| Formula | Space group | System | Method | Result |
|---|---|---|---|---|
| cubic ordered In0.875Al0.125Sb | No. 216 | - | r2SCAN+rVV10 and r2SCAN | hole polaron mass 0.35 m_e |
| B-tantala | - | Cr at an interstitial site, growth conditions giving the lowest defect formation energy | r2SCAN with HSE06 band edges | formation energy with Fermi level in mid gap -3.52 eV |